Calculated properties

| formula | system | method | remark | result |
|---|---|---|---|---|
| dissociation of adsorbed CO2 into adsorbed CO and O on CH-precovered Ir(111) (3.9 CH per nm²) | surface cell area 1.03 nm² | harmonic transition-state theory on rev-vdW-DF2 | this method missed its lab check on clean surfaces' barriers | log10 of the forward rate constant in s⁻¹ (200 °C) 2.8; log10 of the forward rate constant in s⁻¹ (300 °C) 4.2; log10 of the forward rate constant in s⁻¹ (400 °C) 5.1; log10 of the backward rate constant in s⁻¹ (300 °C, per site at unit coverages) 2.9; log10 of the reaction probability per collision from the gas (300 °C, if the layer doesn't block it) -8.0 |
| conversion of adsorbed CH2CHC(C)O and adsorbed oxygen into adsorbed CHCHC(C)O and adsorbed OH on Ru(10-15) | - | harmonic transition-state theory on rev-vdW-DF2 | this method missed its lab check on barriers | log10 of the forward rate constant in s⁻¹ (200 °C, per site at unit coverages) -4.3; log10 of the forward rate constant in s⁻¹ (300 °C, per site at unit coverages) -1.3; log10 of the forward rate constant in s⁻¹ (400 °C, per site at unit coverages) 0.8; log10 of the backward rate constant in s⁻¹ (300 °C, per site at unit coverages) 2.0 |
| H loss from cyclo[CCHCHCHCHCH]* to the surface, giving cyclo[CCCHCHCHCH]* + H*, on Rh(111) | - | harmonic transition-state theory on RPBE//rev-vdW-DF2 | - | log10 of the forward rate constant in s⁻¹ (200 °C) 9.0; log10 of the forward rate constant in s⁻¹ (300 °C) 9.9; log10 of the forward rate constant in s⁻¹ (400 °C) 10.6; log10 of the backward rate constant in s⁻¹ (300 °C, per site at unit coverages) 7.0 |
| formation of cyclo[C(CHCH3)CHCHCHCH]* and H* from adsorbed C5H4Et on Mo(110) | - | harmonic transition-state theory on r²SCAN+rVV10//rev-vdW-DF2 | the same calculation in rev-vdW-DF2 missed its lab check on barriers | log10 of the forward rate constant in s⁻¹ (200 °C) 12.9; log10 of the forward rate constant in s⁻¹ (300 °C) 12.9; log10 of the forward rate constant in s⁻¹ (400 °C) 12.9; log10 of the backward rate constant in s⁻¹ (300 °C, per site at unit coverages) 5.2 |
| *SiHN(C(CH3)(NCH3))(CH3) → *SiN(C(CH3)(NCH3))(CH3) + *H over Co(0001) | - | harmonic transition-state theory on optB88-vdW//rev-vdW-DF2 | the same calculation in rev-vdW-DF2 missed its lab check on barriers | log10 of the forward rate constant in s⁻¹ (200 °C) 8.8; log10 of the forward rate constant in s⁻¹ (300 °C) 9.5; log10 of the forward rate constant in s⁻¹ (400 °C) 10.0; log10 of the backward rate constant in s⁻¹ (300 °C, per site at unit coverages) 7.6 |
| reaction H2* → 2 H* on Ni/Si-terminated NiSi(111) precovered with 2.6 Si per nm² | surface cell area 1.16 nm² | harmonic transition-state theory on r²SCAN+rVV10//rev-vdW-DF2 | the same calculation in rev-vdW-DF2 missed its lab check on clean surfaces' barriers | log10 of the forward rate constant in s⁻¹ (200 °C) 5.4; log10 of the forward rate constant in s⁻¹ (300 °C) 6.0; log10 of the forward rate constant in s⁻¹ (400 °C) 6.4; log10 of the backward rate constant in s⁻¹ (300 °C, per site at unit coverages) 2.7; log10 of the reaction probability per collision from the gas (300 °C) -5.0 |
| the reaction H2* + Br* → HBr* + H* on Si-terminated Mo3Si(110) | - | harmonic transition-state theory on rev-vdW-DF2 | this method missed its lab check on barriers | log10 of the forward rate constant in s⁻¹ (200 °C, per site at unit coverages) 1.1; log10 of the forward rate constant in s⁻¹ (300 °C, per site at unit coverages) 3.3; log10 of the forward rate constant in s⁻¹ (400 °C, per site at unit coverages) 4.9; log10 of the backward rate constant in s⁻¹ (300 °C, per site at unit coverages) 13.1 |
| dissociation of adsorbed SiN into adsorbed N and Si on Al/Sc-terminated Al3Sc(111) | - | harmonic transition-state theory on r²SCAN+rVV10//rev-vdW-DF2 | the same calculation in rev-vdW-DF2 missed its lab check on barriers | log10 of the forward rate constant in s⁻¹ (200 °C) 3.2; log10 of the forward rate constant in s⁻¹ (300 °C) 4.8; log10 of the forward rate constant in s⁻¹ (400 °C) 6.0; log10 of the backward rate constant in s⁻¹ (300 °C, per site at unit coverages) 2.3 |